Calculated properties

- orthorhombic Ti2NbAl5 in Pmm2, #25, (100)-plane biaxial strain: -3%, cell clamped out of plane: DFT-PBEsol calculated band gap 0.0 eV
- tetragonal Pb2TiSnO6 in P4/mmm, #123: DFT-HSE06 calculated band gap 3.0 eV
- trigonal HfNb2Mo3N6 in P3m1, #156, +1.5% [1-100] uniaxial strain: DFT-r2SCAN calculated band gap 0.0 eV
- trigonal Li2CuBr3 in P-3m1, #164: AM05 calculated band gap 2.0 eV
- orthorhombic ordered Sn0.5Ge0.5Se in Pmn2_1, #31: WC calculated band gap 0.4 eV
- tetragonal MnFePd in I4mm, #107: vdW-DF-cx calculated band gap 0.0 eV
- β-quartz SiO2, shear strain of +3% between the [11-20] and [1-100] directions: HSE06@PBE calculated band gap 7.4 eV [experiment: unstrained SiO2 (quartz, P3121): band gap = 9.0 eV (approximate)]
- hexagonal MoVS2Se2 in P-6m2, #187, (0001)-plane biaxial strain: +1.5%, cell clamped out of plane: PBE+rVV10L calculated band gap 0.0 eV